First-principles data

1. BaMgAu (space group P-6m2, no. 187): PET-OMAD-S (machine-learned potential) formation enthalpy -0.45 eV per atom